Crystal  Space group  Theory  Remark  Average volume per atom [A^3/atom]
PbCl3  Fm-3m, no. 225  LDA  -  36.6
BaAuIn2Ge  I4mm, no. 107  LDA  -  24.3
SrAgIn2Sn  I4mm, no. 107  PET-OMat-S (machine-learned potential)  -  27.9
Nb2CrW2  C2/m  r2SCAN  -  15.9
Ti4AlSnC2  P-6m2, no. 187  PET-OMat-S (machine-learned potential)  -  14.5
Y2FeRu3As2P2  C2, no. 5  HISS+SOC  -  15.6
CoAgAl2  P-3m1, no. 164  EAM (force field)  doubtful: it relaxed to a cell whose proportions differ from the given one's by over 8%  15.4
In6NSb3As2  Cm  PBEsol  -  28.4
Ba2Cu2CoO2SeS  Cmmm, no. 65  PBEsol  -  16.9
Au4In4Te7Se  Cm  HSE06  -  34.8
CaAg3Ga3  P21/m, no. 11  r2SCAN  -  19.0
ZrTi2Te6  P-31m, no. 162  rev-vdW-DF2  -  27.7